Simulation summary

[LAK on r2SCAN geometries] amorphous mixed oxide of indium, gallium and zinc in the atomic proportions 2:3:1, Ga atom (bonded to 5 O; to 4 O without the defect; 3.73 Å from the defect) at an O vacancy with one H 2.9 Å away (charge -1; as H on metal; the missing O was bonded to 2 In and 2 Ga; the metals nearest to the vacant site are Zn at 0.9 Å, In at 2.2 Å, In at 2.4 Å, Ga at 2.6 Å and Zn at 3.4 Å) (remark: such values missed their lab check; a learned potential made the glass; metals trap two of the electrons, and in HSE06 such forms are almost never as stable as charge +1): NQCC C_Q for Ga-71 = 17.5 MHz
[r2SCAN molecular dynamics] bare TiN(100), one impact of a neutral 5 eV Cl atom, incident along the normal, aimed at a point 0.1 Å from the highest Ti atom, on a line that passes 0.10 Å from Ti 0.2 Å below the top and 0.10 Å from N 2.2 Å below the top, slab at 0 K, depths below the host's highest atom, negative above it (remark: the total energy wasn't well conserved; one trajectory, not a mean): E_kin,proj(t = 76.1 fs) = 1.95 eV, E_kin,proj(t = 97.8 fs) = 1.29 eV, E_kin,proj(t = 170.7 fs) = 0.11 eV, E_kin,proj(t = 223.6 fs) = 2.28 eV, E_kin,proj(t = 292.1 fs) = 0.05 eV, E_kin,proj(t = 367.6 fs) = 0.61 eV
[PBEsol at r2SCAN's lattice] A-type lanthanum sesquioxide, complex formed by an O monovacancy and an Al-on-La substitution (VO–AlLa), charge -1, 4-fold O site, C1 site symmetry slightly distorted from Cs: average Al–O bond length over 3 bonds to the defect Al = 1.867 Å
[ωB97M-V/SMD//B3LYP-D4 with no outer waters] [Mg(C₃H₃O₄)(H₂O)₄]⁺(aq), octahedral, singlet, ligand bound by 2 carboxyl O, protonated at carboxyl O; ligand, in any protonation state: malonate: highest occupied molecular orbital (HOMO) energy = -10.229 eV, orbital energy of the possibly diffuse LUMO = 0.433 eV, implicit-solvent free energy of solvation = -413.1 kJ/mol, μ about the COM = 20.49 D